Mg2SiO4 (Fd-3m) by HSE06 -> calculated widest gap in the density of states around E_F 6.989 eV, calculated electronic gap between occupied and empty levels 6.989 eV; vs measured: Mg2SiO4 (forsterite, Pnma): band gap = 8.7 eV (300 K, normal-incidence specular reflectance)
Fe4Pd5 (No. 139) by r²SCAN -> volume 13.9 A^3/atom
RuCuCo2Al4 (No. 139) by LDA -> mean density of states in a window of roughly ±0.4 eV centred on E_F 0.421 states/eV per atom
Mg2YCu2Ge2 (No. 166), substitutional Si impurity at the Ge site (Si_{Ge}), sublattice concentration 1/14 by HSE06 -> mean density of states in a window of roughly ±0.4 eV centred on E_F 0.165 states/eV per atom